Simulation summary

| compound | symmetry | system | theory | remark | result |
|---|---|---|---|---|---|
| (100) silicon with a 2×1 dimer reconstruction and every dimer atom singly H-terminated | - | etch step (*Si)2(*SiH)SiH + OH(g) → (*Si)2(*SiH)Si• + H2O(g) (OH• taking H), supercell cross-section 1.18 nm² | r2SCAN+rVV10 | - | post-reaction outward dipole of the simulation cell minus that of the pre-reaction surface (any gas-phase product excluded) -0.01 e Å |
| bond-breaking step NH$_{3}$* → NH$_{2}$* + hydrogen adatom on ruthenium (10$\bar{1}$5) with a preadsorbed NH density of 8.9 nm⁻² | - | cell cross-section 1.35 nm^2 | RPBE//rev-vdW-DF2 | - | transition-state energy relative to the adsorbed reactant 1.31 eV; reverse activation energy relative to the separately adsorbed products 1.59 eV; saddle-point energy with respect to the gaseous reactant 1.31 eV; transition-state destabilisation relative to the clean surface, both energies referenced to the gas (positive = less stable) 1.22 eV |
| titanium-doped ZrO$_{2}$, antipolar orthorhombic phase (Pbca), dopant concentration 12.5% of cation sites | - | epitaxially strained to the (111) plane of the polar phase at +2% biaxial strain, in its own lowest-energy orientation, single Zr$_{28}$Ti$_{4}$O$_{64}$ SQS | DFT (PBEsol) | not checked against measurements | shortest pseudocubic lattice parameter 5.028 angstrom; intermediate pseudocubic lattice constant 5.077 angstrom; longest pseudocubic lattice parameter 5.265 angstrom |
| the gas-phase protolysis SnCl4 + (CH3)2NNH2 → Sn(CH3N(CH3)NH)Cl3 + HCl | - | - | transition-state theory with Eckart tunneling on ωB97M-V//ωB97X-D3(BJ) | this method missed its lab check on rates | log10 rate constant (cm3 molecule-1 s-1, 100 °C, high-P limit) -21.9; log10 rate constant (cm3 molecule-1 s-1, 200 °C, high-P limit) -20.4; log10 rate constant (cm3 molecule-1 s-1, 300 °C, high-P limit) -19.4; log10 rate constant (cm3 molecule-1 s-1, 400 °C, high-P limit) -18.7 |
| theta-aluminum(III) oxide | - | migration of the Ar interstitial, path: the lowest for long-range travel along one line, charge 0 | r2SCAN meta-GGA | not checked against measurements | E$_{m}$ 0.34 eV; ΔV$_{m}$ (> 0 if the migration barrier rises under compression) 0.1 Å^3; biaxial strain sensitivity of the activation energy for migration, (001) plane, tension positive -13 meV/%; strain derivative of the migration barrier for uniaxial stress along [100] (tensile strain positive) 26 meV/% |
| a free-standing (101) film of 8 cation layers cut from polar orthorhombic (Pca21) ZrO2 | - | polar axis c, with 1 × (O replaced by NH) on each face per 37 Å² cell | PBEsol on r2SCAN+rVV10 geometries | not checked against measurements; includes the effect of the field from its faces' net charge; the bare film is only metastable; it may have no barrier to the lower form; only metastable | energy per O-to-NH exchange on the clean film by reaction with NH$_{3}$ and loss of H$_{2}$O (products minus reactants) 0.829 eV |
| A-type lanthanum sesquioxide | - | complex formed by Y replacing La and an O vacancy, defect charge +2, O site with CN = 4, host d(O–La) = 2.37–2.45 Å | r2SCAN meta-GGA | - | QTAIM charge of a single La atom 4.9 Å away from the defect centre 2.09 e; QTAIM charge of a single O atom 4.9 Å away from the defect centre -1.35 e |
| Ge–Si bond oxidation in GeH$_{2}$(SiH$_{3}$)-SiH$_{3}$ (SiGe cluster model) by aqueous H$_{2}$O$_{2}$ | - | stepwise oxidation mechanism, 2 additional explicit waters, etchant concentration 1 mol/L | ωB97M-V/SMD//B3LYP-D4 | this method missed its lab check; in ωB97M-V/SMD it lies below a neighboring minimum, so is no barrier from that side | Gibbs free energy of the first transition state (Si-O bond formation and 2 H transfers) relative to the separated reactants at 25 °C 120.7 kJ mol⁻¹ |
| gas-phase proton-transfer reaction MoCl$_{3}$I + HI → MoCl$_{2}$I$_{2}$ + HCl | - | - | r2SCAN-D4//ωB97X-D3(BJ) | the same calculation in ωB97M-V missed its lab check on activation energies; part of the path wasn't followed, so the barrier may be higher | enthalpy of activation at 298 K (triplet pathway, from separated reactants) 39.4 kJ mol⁻¹ |
| H GB diffusion, Σ13 (510)[001] symmetric tilt boundary in bcc Mo | - | - | DFT (PBEsol) | the same calculation in r2SCAN missed its lab check | activation enthalpy of diffusion in the [001] direction, including any defect formation enthalpy 0.40 eV; activation enthalpy of diffusion in the [1$\bar{5}$0] direction, including any defect formation enthalpy 1.24 eV; minimum activation energy over directions, referenced to bulk diffusion 0.24 eV; Q$_{gb}$ − Q$_{v}$ + E$_{seg}$ (minimum over directions, E$_{seg}$ < 0 for segregation) -0.82 eV |
| TiSi | Pnma | free-standing 1.02 nm diameter [010] nanowire, 20 atoms per repeat, as Ti10Si10 | PBEsol on rescaled r2SCAN geometries | not checked against measurements | energy ΔE above the bulk crystalline phase (T = 0 K) 0.940 eV/atom; (E − E$_{bulk}$)/A at 0 K (A the nominal surface area) 2.62 J m-2 |
| amorphous InGaZnO$_{4}$ with a low mass density of 4.75 g cm⁻³ | - | O atom (bonded to 1 In and 2 Ga; to 2 Ga and 1 Zn without the defect; 2.61 Å from the defect) at an O vacancy holding two H (charge 0; as two H on metals; the missing O was bonded to 2 In, 1 Ga and 1 Zn; nearest metals In at 2.0 Å, Ga at 2.3 Å, Zn at 2.6 Å, In at 2.6 Å and Zn at 3.5 Å) | HSE06 on r2SCAN geometries | such values missed their lab check; a learned potential made the glass; includes a lasting rearrangement of the glass | ¹⁷O C_Q 5.33 MHz |
| a-Al$_{2}$SiO$_{5}$ | - | reaction Al-O + NH3 → Al-NH2 + H-O of one molecule with one Al-O bond, at one 1.72 Å bond picked for a low transition state and for a low product, with the attacked Al bonded to 4 O, and the leaving O to 2 Al at an angle of 169° to the bond, in the product | r2SCAN+rVV10 | a learned potential made the glass; other bonds change too; the attacked bond doesn't fully break | Bader charge on the attacked Al atom 2.48 e; Bader charge on the leaving O atom -1.52 e; Bader charge q of the N from the incoming molecule -1.68 e; Bader charge q(H) of the transferred atom 0.66 e |
| a-InZnO (In:Zn = 1:2) | - | Zn atom (bonded to 4 O; 2.73 Å from the defect) at an O vacancy with one H 2.5 Å away (charge -1; as H on metal; the missing O was bonded to 1 In and 3 Zn; the metals nearest to the vacant site are In at 1.6 Å, Zn at 1.8 Å, Zn at 1.8 Å, Zn at 2.1 Å and In at 3.4 Å) | r2SCAN meta-GGA | not checked against measurements; a learned potential made the glass; it may ionize in a larger cell; metals trap two of the electrons, and in HSE06 such forms are almost never as stable as charge +1; without the cell's charged background, about 0.2 eV higher per unit of positive charge; with the core hole its sign may differ | Zn 1s BE shift (initial state only) vs. mean Zn BE of the defect-free film 0.14 eV; Zn 1s binding energy shift without final-state effects, relative to the same atom in the absence of the defect -0.11 eV |
| a 4-atom Re cluster on bare monoclinic HfO2(-111) | - | - | r2SCAN+rVV10 | this method missed its lab check; reactions weren't searched for, so a lower one may exist | energy of a surface-bond-breaking form relative to the ground-state intact form -0.43 eV |
| loss of OCH₂CF₃ from AlCl₂(OCH₂CF₃) to give AlCl₂ in the gas phase | - | - | CCSD(T)//ωB97X-D3(BJ) | not checked against measurements | bond dissociation energy at 0 K 5.15 eV |
| hafnium zirconate | Pc, No. 7 | Au replacing Hf, spin-polarized, total moment 1 μB at charge state 0 and 0 μB at charge state -1 | DD-r2SCAN + one-dimensional multiphonon theory with HSE06 coupling | the host also self-traps holes; near or past the s-wave limit, so it only shows fast capture; depends on where the coupling is taken; such values missed their lab check badly, and real capture can be far faster | direct NMP hole capture cross section, 300 K, charge state -1 7.7e-15 cm² |
| amorphous Ga-Zn oxide (Ga:Zn = 5:1) | - | O atom (bonded to 2 Ga and 1 Zn at 1.84 to 2.08 Å), defect-free, quenched sample 8 | LAK on r2SCAN geometries | such values missed their lab check; a learned potential made the glass | ¹⁷O C_Q 5.10 MHz |
| wurtzite GaN with Mg on 25% of the cation sites and Mo on 8.33% of the cation sites | - | stress-free, one quasi-random Ga32Mg12Mo4N48 cell, lowest unconstrained path found for polarization reversal in 48 formula units | DFT-LDA | not checked against measurements | ferroelectric switching energy barrier 89.9 meV per formula unit |
| free-standing ($\bar{1}$11) slab of monoclinic (P21/c) ZrO$_{2}$ with 6 cation layers | - | bare slab, 1 Ta substituting Zr plus 1 N substituting O per 44 Å², dopants in the outermost cation plane | r2SCAN+rVV10 | not checked against measurements | dopant-induced mean bond-vector change of cation layer 1 (layers counted from the face near the dopants) 0.11 angstrom; dopant-induced mean bond-vector change of cation layer 2 (layers counted from the face near the dopants) 0.06 angstrom; dopant-induced mean bond-vector change of cation layer 3 (layers counted from the face near the dopants) 0.03 angstrom; dopant-induced mean bond-vector change of cation layer 4 (layers counted from the face near the dopants) 0.01 angstrom; dopant-induced mean bond-vector change of cation layer 5 (layers counted from the face near the dopants) 0.01 angstrom; dopant-induced mean bond-vector change of cation layer 6 (layers counted from the face near the dopants) 0.01 angstrom |
| 4H-SiC | P63mc | B on C's site next to S on C's site, 4H polytype, charge 0, spin 1/2, on the hexagonal site of C and the quasi-cubic site of C, about C1 symmetry, nucleus: C with 4 Si at 1.84 to 1.89 Å, 1.84 Å from the atom with the most spin | r2SCAN on HSE06 geometries | probably depends on the cell's size | Voronoi spin population of the atom 0.027 electrons |
| aqueous [Zr(C4H3O6)(OH)2(H2O)2]⁻ | - | pentagonal bipyramidal, singlet, ligand bound by 1 alcohol O, 1 alcohol OH and 1 carboxyl O, protonated at coordinated alcohol O; ligand, in any protonation state: L-tartrate | B3LYP-D4/C-PCM with 12 explicit outer waters | - | number of H-bonds accepted from outer-shell waters 9 |
| reaction W(cyclo[CCHCHCHCHCH])* → W* + cyclo[CCHCHCHCHCH]* on Si-terminated tetragonal WSi2(112) precovered with 14.5 Si per nm² | - | cell cross-section 1.24 nm^2 | optB88-vdW//rev-vdW-DF2 | the same calculation in rev-vdW-DF2 missed its lab check on clean surfaces' barriers; the surface itself rearranges; the layer rearranges into a higher form than its reference, and a lower one may exist; the search may have missed a lower arrangement of the layer | transition-state energy relative to the adsorbed reactant 0.81 eV |
| the aqueous cleavage of the B-O bond of B(OH)2-OSi(OH)3 (a cluster model of borosilicate glass) by HF | - | 1 further explicit water, etchant at 1 mol/L, associative path | ωB97M-V/SMD//B3LYP-D4 | this method missed its lab check; in ωB97M-V/SMD it lies below a neighboring minimum, so is no barrier from that side | free energy of the B–O bond-breaking transition state TS4 relative to the isolated reactants at 25 °C 38.4 kJ mol⁻¹ |
| amorphous Ga$_{2}$O$_{3}$ | - | O atom (neighbours Ga at 1.82 Å (which has 4 O), Ga at 1.84 Å (5 O), Ga at 2.34 Å (4 O); 2.8 Å from the defect) at an O vacancy (charge 0; the missing O was bonded to 3 Ga; nearest metals Ga at 1.7 Å, Ga at 1.7 Å, Ga at 2.1 Å, Ga at 3.1 Å and Ga at 3.2 Å), convolved with a 1 eV broadening function, energies calibrated on the observed peak of ZnO | r2SCAN with half a core hole | not checked against measurements; a learned potential made the glass | cross section at the 1st of 3 maxima in the O K-edge NEXAFS spectrum 1.08 Mb; O K-edge XAS peak cross-section (peak 2 of 3) 1.21 Mb; O K-edge XANES peak cross-section (peak 3 of 3) 0.90 Mb |
| indium substituting for hafnium near the interface of amorphous HfO$_{2}$ on amorphous InGa$_{3}$Zn$_{2}$O$_{8}$ | - | within a-HfO$_{2}$, 5.7 Å beyond interface 2, first shell of 7 O | HISS | one site in one model; includes a wider rearrangement of the stack; involves a charge at which the stack's own anions bond to each other; not converged with the cell's size; the same calculation in HSE06 missed its lab check | +1/-1 trap level above the valence band edge of amorphous InGa$_{3}$Zn$_{2}$O$_{8}$ 1.45 eV |
| zirconium(IV) silicate | I4$_{1}$/amd, No. 141 | Si vacancy, net spin moment: 0 μB for charge -2, 1 μB for charge -3, metastable defect configuration for charge -2 | DD-r2SCAN | one charge is never the lowest (negative U); a lower electronic state was found; one vibration describes it poorly; such values missed their lab check | Huang–Rhys S of the final charge state -2 after a vertical transition at the geometry of charge state -3 54; ħω_eff, charge state q = -2, along the -2/-3 configuration coordinate 45 meV; Huang–Rhys S of the final charge state -3 after a vertical transition at the geometry of charge state -2 130; ħω_eff, charge state q = -3, along the -2/-3 configuration coordinate 37 meV |
| C$_{2}$H$_{2}$* → CHC* + H* on Al/Cu-terminated θ-CuAl$_{2}$(101) | - | - | RPBE//rev-vdW-DF2 | - | transition-state energy relative to the adsorbed reactant 1.85 eV; saddle-point energy with respect to the gaseous reactant 0.40 eV |
| adsorbed Zn cluster of size n = 3 on Ta(110) | - | lowest-lying isomer found, unreacted with the support | r2SCAN+rVV10 | this method missed its lab check | E$_{b}$/n relative to isolated adatoms (positive = attractive) 0.07 eV; detachment energy of one atom to an isolated adatom 0.15 eV; formation energy per atom with respect to bulk metal -0.36 eV; E$_{bind}$ per atom, free-atom reference (positive = stable) 2.05 eV |
| the aqueous conversion of [WO2(H2SiO4)(H3SiO4)(OH)(H2O)]²⁻ (distorted octahedral, singlet, ligand bound by 2 O, protonated at O ×5) to [WO2(H2SiO4)(H3SiO4)(OH)]²⁻ (octahedral, singlet, ligand bound by 3 O, protonated at O ×5) | - | balanced by liquid water; ligand, in any protonation state: silicate | r2SCAN-D4/SMD//B3LYP-D4 with no outer waters | not checked against measurements | standard Gibbs energy change at 25 °C 1.7 kJ mol⁻¹ |
| the reaction Hf(HF)NF* → HfNF* + HF* on Hf/N-terminated HfN(100) | - | - | harmonic transition-state theory on RPBE//rev-vdW-DF2 | freeing the products takes more than this barrier; a reactant or product has no intact minimum | decadic logarithm of the forward rate coefficient in s⁻¹ at 200 °C 9.9; decadic logarithm of the forward rate coefficient in s⁻¹ at 300 °C 10.5; decadic logarithm of the forward rate coefficient in s⁻¹ at 400 °C 10.9 |
| amorphous In-Ga oxide (In:Ga = 1:5) | - | O atom (bonded to 3 Ga; 3.86 Å from the defect) at an O vacancy holding one H (charge +1; as H on metal; the missing O was bonded to 3 Ga; nearest metals Ga at 2.0 Å, Ga at 2.1 Å, Ga at 2.2 Å, In at 3.5 Å and In at 3.7 Å) | HSE06 on r2SCAN geometries | such values missed their lab check; a learned potential made the glass | ¹⁷O C_Q 6.87 MHz |